Simulation summary

* ScHfIrCo intermetallic [F-43m, no. 216], (1 1 0) slab, t_film = 4.5 Å: HSE06 theoretical band gap 0.00 eV
* Na2ZrTeO6 [R-3], (11-20) surface, 8.3 Å film: r2SCAN theoretical band gap 2.38 eV
* γ-TeO₂, (1 0 0) slab, t_film = 6.4 Å: HSE06 theoretical band gap 3.76 eV [measured: bulk TeO2 (amorphous): optical gap = 3.37 eV]
* Ga2Al2Te3Se3 [P1]: sX-LDA theoretical band gap 0.99 eV
* FeCuCa₂O₃S [P4/nmm, no. 129], (1 0 0) slab, t_film = 7.5 Å: HSE06 (remark: doubtful) theoretical band gap 1.00 eV
* Hf₂AsP [P6₃/mmc, no. 194]: SCAN+rVV10 theoretical band gap 0.00 eV
* V5Cu [Cmmm], (010) surface, 6.0 Å film: HSE06 theoretical band gap 0.00 eV
* TaNb₂Mo₃ intermetallic [Amm2, no. 38], (0 1 0) slab, t_film = 6.4 Å: WC theoretical band gap 0.00 eV
* Fe₇Co intermetallic [Fm-3m, no. 225]: HSE06 theoretical band gap 0.00 eV
* FeMnSc₂CGe₂ [Cm, no. 8], (0 1 0) slab, t_film = 9.2 Å: BLYP theoretical band gap 0.00 eV
* AlBNP [P3m1, no. 156]: HSE06 theoretical band gap 2.06 eV
* potassium indium bromide (K₄InBr₅) [I4/m, no. 87]: HSE06 theoretical band gap 3.77 eV
* ZrTiCo₂Ni₁₂ intermetallic [I4/mmm, no. 139]: BEEF-vdW theoretical band gap 0.00 eV
* yttrium hafnium oxide (Y₂HfO₅) [Cmcm, no. 63]: HSE06@PBE theoretical band gap 5.85 eV
* palladium nickel phosphide (PdNiP), (100)-oriented slab, roughly 14 angstroms thick, using the ordered phase's crystallographic axes: HSE06 theoretical band gap 0.00 eV
* titanium copper telluride (Ti₆CuTe₂) [P-62m, no. 189], (10-10) slab, t_film = 6.1 Å: PBEsol+DMFT theoretical band gap 0.00 eV